Computed values

1. low-density non-crystalline InGaZnO<sub>4</sub> (mass density 5.53 g/cm³), Zn atom (bonded to 3 O; to 4 O without the defect; 2.58 Å from the defect) at an O vacancy holding two H (charge +2; as one H on metal and a hydroxyl; the missing O was bonded to 2 In and 1 Zn; nearest metals In at 2.1 Å, In at 2.1 Å, Zn at 2.6 Å, Zn at 3.6 Å and Zn at 3.6 Å): HSE06 on r2SCAN geometries (remark: such values missed their lab check; a learned potential made the glass) ⁶⁷Zn NQCC (C_Q) 53.9 MHz